Computed values

1. ZrSrSi3O9 (No. 188), calculated at 300 K: DFT (r2SCAN) lattice thermal conductivity within one 100 nm grain (a) 2.0 W/(m K), lattice thermal conductivity within one 100 nm grain (b) 2.0 W/(m K), lattice thermal conductivity within one 100 nm grain (c) 3.0 W/(m K)
2. Ca5SrSe6 (No. 12), calculated at 600 K: r2SCAN+rVV10 lattice thermal conductivity within one 100 nm grain (a) 3.2 W/(m K), lattice thermal conductivity within one 100 nm grain (b) 2.9 W/(m K), lattice thermal conductivity within one 100 nm grain (c) 3.2 W/(m K)
3. In2Ag2GeO6 (No. 12), calculated at 600 K: DFT (r2SCAN) lattice thermal conductivity within one 100 nm grain (a) 3.3 W/(m K), lattice thermal conductivity within one 100 nm grain (b) 2.9 W/(m K), lattice thermal conductivity within one 100 nm grain (c) 3.2 W/(m K)
4. niobium trisulfide-I (No. 2), calculated at 300 K: r2SCAN+rVV10 lattice thermal conductivity within one 100 nm grain (a) 9.2 W/(m K), lattice thermal conductivity within one 100 nm grain (b) 12 W/(m K), lattice thermal conductivity within one 100 nm grain (c) 0.79 W/(m K)
5. Hf3NiPd3As4 (Pm), at 600 K: DFT (r2SCAN) (remark: metallic, and in good metals electrons carry most of the heat; the lattice part leaves out scattering by electrons, so may be too high) lattice thermal conductivity within one 100 nm grain (a) 0.89 W/(m K), lattice thermal conductivity within one 100 nm grain (b) 1.4 W/(m K), lattice thermal conductivity within one 100 nm grain (c) 1.2 W/(m K)
6. TiHfBa2N4 (No. 99), calculated at 300 K: DFT (r2SCAN) lattice thermal conductivity within one 100 nm grain (a) 5.6 W/(m K), lattice thermal conductivity within one 100 nm grain (b) 5.6 W/(m K), lattice thermal conductivity within one 100 nm grain (c) 3.1 W/(m K)
7. Nb2Ba4TeO12 (No. 160), calculated at 300 K: DFT (r2SCAN) lattice thermal conductivity within one 100 nm grain (a) 2.1 W/(m K), lattice thermal conductivity within one 100 nm grain (b) 2.1 W/(m K), lattice thermal conductivity within one 100 nm grain (c) 1.4 W/(m K)
8. CoV2O10P2 (No. 14), calculated at 600 K: r2SCAN+U lattice thermal conductivity within one 100 nm grain (a) 2.5 W/(m K), lattice thermal conductivity within one 100 nm grain (b) 2.4 W/(m K), lattice thermal conductivity within one 100 nm grain (c) 2.1 W/(m K)
9. Cr2AgYO8 (No. 82), calculated at 300 K: DFT (r2SCAN) lattice thermal conductivity within one 100 nm grain (a) 2.1 W/(m K), lattice thermal conductivity within one 100 nm grain (b) 2.1 W/(m K), lattice thermal conductivity within one 100 nm grain (c) 1.5 W/(m K)
10. FeSrP2O7 (No. 14), calculated at 300 K: r2SCAN+U lattice thermal conductivity within one 100 nm grain (a) 2.0 W/(m K), lattice thermal conductivity within one 100 nm grain (b) 1.9 W/(m K), lattice thermal conductivity within one 100 nm grain (c) 1.5 W/(m K)
11. WCrO4 (No. 65), calculated at 600 K: r2SCAN+U lattice thermal conductivity within one 100 nm grain (a) 8.7 W/(m K), lattice thermal conductivity within one 100 nm grain (b) 7.4 W/(m K), lattice thermal conductivity within one 100 nm grain (c) 18 W/(m K)
12. SnTeSe4 (No. 10), calculated at 600 K: r2SCAN+rVV10 lattice thermal conductivity within one 100 nm grain (a) 1.9 W/(m K), lattice thermal conductivity within one 100 nm grain (b) 2.3 W/(m K), lattice thermal conductivity within one 100 nm grain (c) 0.56 W/(m K)
13. Ti2HfS6 (No. 162), calculated at 300 K: r2SCAN+rVV10 lattice thermal conductivity within one 100 nm grain (a) 3.4 W/(m K), lattice thermal conductivity within one 100 nm grain (b) 3.4 W/(m K), lattice thermal conductivity within one 100 nm grain (c) 0.86 W/(m K)
14. InScMgS4 (No. 74), calculated at 300 K: DFT (r2SCAN) lattice thermal conductivity within one 100 nm grain (a) 4.0 W/(m K), lattice thermal conductivity within one 100 nm grain (b) 4.3 W/(m K), lattice thermal conductivity within one 100 nm grain (c) 3.7 W/(m K)
15. ZnCdSr2O2S2 (No. 156), calculated at 300 K: DFT (r2SCAN) lattice thermal conductivity within one 100 nm grain (a) 3.4 W/(m K), lattice thermal conductivity within one 100 nm grain (b) 3.4 W/(m K), lattice thermal conductivity within one 100 nm grain (c) 1.6 W/(m K)
16. BeZnTe2 (No. 26), calculated at 600 K: r2SCAN+rVV10 lattice thermal conductivity within one 100 nm grain (a) 5.0 W/(m K), lattice thermal conductivity within one 100 nm grain (b) 3.7 W/(m K), lattice thermal conductivity within one 100 nm grain (c) 3.6 W/(m K)